At the r²SCAN level, Hf3 In1 O1 in Pm-3m, cubic shows a crystal density of 12.51 g cm⁻³, an energy above the lowest-energy combination of other phases of 273 meV atom⁻¹, an E_coh per atom of 5.87 eV atom⁻¹ and a total DOS at the Fermi energy of 1.07 per eV per atom.

According to r²SCAN, In2 O6 Sn1 Zn1 in Ibca, orthorhombic has a crystal density of 6.83 g cm⁻³, an energy above the lowest-energy combination of other phases of 29 meV atom⁻¹ and an E_coh per atom of 4.41 eV atom⁻¹.

At the r²SCAN level, Hf6ZnAl in Fm-3m shows a crystal density of 12.15 g cm⁻³, an energy above the lowest-energy combination of other phases of 41 meV atom⁻¹, an E_coh per atom of 5.62 eV atom⁻¹ and a total DOS at the Fermi energy of 0.85 per eV per atom.

According to r²SCAN, zinc sulfide in P42/mnm, tetragonal has a crystal density of 3.93 g cm⁻³, an energy above the lowest-energy combination of other phases of 51 meV atom⁻¹ and an E_coh per atom of 3.14 eV atom⁻¹. In the lab, ZnS (phase not stated) shows a cohesive energy of 145 kcal/mol (thermochemical cycle). In the lab, ZnS (wurtzite, P63mc) shows a density of 4.09 g/cm³ (natural mineral).

According to r²SCAN, ZrReSi in P4/nmm has a crystal density of 10.01 g cm⁻³, an energy above the lowest-energy combination of other phases of 246 meV atom⁻¹, an E_coh per atom of 6.55 eV atom⁻¹ and a total DOS at the Fermi energy of 0.81 per eV per atom.

According to r²SCAN, hexagonal WC in P-6m2 has a crystal density of 15.61 g cm⁻³, an energy above the lowest-energy combination of other phases of -172 meV atom⁻¹, an E_coh per atom of 7.97 eV atom⁻¹ and a total DOS at the Fermi energy of 0.14 per eV per atom. In the lab, it shows a density of 15.7 g/cm³ (pore-free) and a cohesive energy of 376 kcal/mol.

At the r²SCAN level, CuAl2SiBS7 in P31 shows a crystal density of 2.48 g cm⁻³, an energy above the lowest-energy combination of other phases of 95 meV atom⁻¹ and an E_coh per atom of 4.34 eV atom⁻¹.

At the r²SCAN level, Al3 Cu1 Ni1 in P-3m1, trigonal shows a crystal density of 4.82 g cm⁻³, an energy above the lowest-energy combination of other phases of -12 meV atom⁻¹, an E_coh per atom of 4.32 eV atom⁻¹ and a total DOS at the Fermi energy of 0.18 per eV per atom.

According to r²SCAN, L12 Cu3Al in Pm-3m has a crystal density of 7.48 g cm⁻³, an energy above the lowest-energy combination of other phases of 11 meV atom⁻¹, an E_coh per atom of 4.01 eV atom⁻¹ and a total DOS at the Fermi energy of 0.28 per eV per atom.

According to r²SCAN, Ga5 Mn2 in P4/mbm, tetragonal has a crystal density of 7.32 g cm⁻³, an energy above the lowest-energy combination of other phases of 18 meV atom⁻¹, an E_coh per atom of 3.10 eV atom⁻¹ and a total DOS at the Fermi energy of 0.35 per eV per atom.

At the r²SCAN level, Na2AlSi3ON5 in P21 shows a crystal density of 3.10 g cm⁻³, an energy above the lowest-energy combination of other phases of 0 meV atom⁻¹ and an E_coh per atom of 5.40 eV atom⁻¹.

According to r²SCAN, ZnSbP in P41 has a crystal density of 4.83 g cm⁻³, an energy above the lowest-energy combination of other phases of 95 meV atom⁻¹ and an E_coh per atom of 2.59 eV atom⁻¹.

At the r²SCAN level, Cs1 K2 Lu1 Nb2 O8 in P-3, trigonal shows a crystal density of 4.61 g cm⁻³, an energy above the lowest-energy combination of other phases of 11 meV atom⁻¹ and an E_coh per atom of 5.87 eV atom⁻¹.

At the r²SCAN level, Al2TeO6 in P42/mnm shows a crystal density of 5.32 g cm⁻³, an energy above the lowest-energy combination of other phases of -128 meV atom⁻¹ and an E_coh per atom of 5.32 eV atom⁻¹.

According to GGA-PBEsol, Ir2 Mg2 Si1 in Immm, orthorhombic has a crystal density of 9.30 g cm⁻³, an energy above the lowest-energy combination of other phases of 20 meV atom⁻¹ and a total DOS at the Fermi energy of 0.39 per eV per atom.

At the r²SCAN level, pyrochlore-type tungsten trioxide shows a crystal density of 5.73 g cm⁻³, an energy above the lowest-energy combination of other phases of 50 meV atom⁻¹ and an E_coh per atom of 6.39 eV atom⁻¹. In experiments on WO3 (P21/c), the density is 7.16 g/cm³ and the cohesive energy is 2439.8 kJ/mol (standard enthalpy of atomisation at 298 K).

According to r²SCAN, Si1 W1 Zr1 in Pnma, orthorhombic has a crystal density of 9.97 g cm⁻³, an energy above the lowest-energy combination of other phases of -26 meV atom⁻¹, an E_coh per atom of 6.79 eV atom⁻¹ and a total DOS at the Fermi energy of 0.36 per eV per atom.

At the r²SCAN level, B5 Co1 Ta3 in Amm2, orthorhombic shows a crystal density of 12.25 g cm⁻³, an energy above the lowest-energy combination of other phases of 98 meV atom⁻¹, an E_coh per atom of 7.24 eV atom⁻¹ and a total DOS at the Fermi energy of 0.26 per eV per atom.

At the r²SCAN level, Ti3Ta5C4 in R3m shows a crystal density of 11.18 g cm⁻³, an energy above the lowest-energy combination of other phases of 116 meV atom⁻¹, an E_coh per atom of 7.63 eV atom⁻¹ and a total DOS at the Fermi energy of 0.63 per eV per atom.

At the r²SCAN level, O6 Si1 Te1 Zn1 in P312, trigonal shows a crystal density of 5.71 g cm⁻³, an energy above the lowest-energy combination of other phases of 65 meV atom⁻¹ and an E_coh per atom of 4.61 eV atom⁻¹.

According to r²SCAN, Hf7 O16 Zr1 in I-4m2, tetragonal has a crystal density of 9.94 g cm⁻³, an energy above the lowest-energy combination of other phases of 45 meV atom⁻¹ and an E_coh per atom of 7.74 eV atom⁻¹.

According to r²SCAN, Ta2SiC in P63/mmc has a crystal density of 12.17 g cm⁻³, an energy above the lowest-energy combination of other phases of 68 meV atom⁻¹, an E_coh per atom of 7.62 eV atom⁻¹ and a total DOS at the Fermi energy of 0.28 per eV per atom.

According to r²SCAN, Ir1 Nb2 Ru2 in I4/mmm, tetragonal has a crystal density of 12.49 g cm⁻³, an energy above the lowest-energy combination of other phases of 153 meV atom⁻¹, an E_coh per atom of 6.78 eV atom⁻¹ and a total DOS at the Fermi energy of 0.67 per eV per atom.

According to r²SCAN, Ti6Ge2Si in P-62m has a crystal density of 5.30 g cm⁻³, an energy above the lowest-energy combination of other phases of -18 meV atom⁻¹, an E_coh per atom of 5.21 eV atom⁻¹ and a total DOS at the Fermi energy of 0.47 per eV per atom.

According to r²SCAN, PrGaSi in P-6m2 has a crystal density of 6.13 g cm⁻³, an energy above the lowest-energy combination of other phases of 14 meV atom⁻¹ and a total DOS at the Fermi energy of 0.18 per eV per atom.

At the r²SCAN level, Nb3 P2 Sn1 in P-6m2, hexagonal shows a crystal density of 7.29 g cm⁻³, an energy above the lowest-energy combination of other phases of 109 meV atom⁻¹, an E_coh per atom of 5.62 eV atom⁻¹ and a total DOS at the Fermi energy of 0.47 per eV per atom.

According to r²SCAN, Al3 Ru4 Ta1 in Im-3m, cubic has a crystal density of 9.95 g cm⁻³, an energy above the lowest-energy combination of other phases of 27 meV atom⁻¹, an E_coh per atom of 6.24 eV atom⁻¹ and a total DOS at the Fermi energy of 0.47 per eV per atom.

According to r²SCAN, HfRuRh2In2 in P3m1 has a crystal density of 11.98 g cm⁻³, an energy above the lowest-energy combination of other phases of 29 meV atom⁻¹, an E_coh per atom of 5.37 eV atom⁻¹ and a total DOS at the Fermi energy of 0.28 per eV per atom.

At the r²SCAN level, high tridymite (silica) shows a crystal density of 1.97 g cm⁻³, an energy above the lowest-energy combination of other phases of 24 meV atom⁻¹ and an E_coh per atom of 6.45 eV atom⁻¹. When it is measured, the density is 2.23 g/cm³ (high-temperature tridymite, high-temperature form). When SiO2 (amorphous, silica glass) is measured, the cohesive energy is 6.42 eV per atom (mean atomisation enthalpy).

According to r2SCAN+rVV10, Br1 F3 In4 in P1, triclinic has a crystal density of 5.32 g cm⁻³ and an E_coh per atom of 3.38 eV atom⁻¹.

At the r²SCAN level, ZrTa3Re4 in P4/mmm shows a crystal density of 17.27 g cm⁻³, an energy above the lowest-energy combination of other phases of 26 meV atom⁻¹, an E_coh per atom of 7.91 eV atom⁻¹ and a total DOS at the Fermi energy of 0.56 per eV per atom.

According to r²SCAN, Al2 Ni1 Zn1 in P42/mnm, tetragonal has a crystal density of 4.97 g cm⁻³, an energy above the lowest-energy combination of other phases of 59 meV atom⁻¹, an E_coh per atom of 3.67 eV atom⁻¹ and a total DOS at the Fermi energy of 0.19 per eV per atom.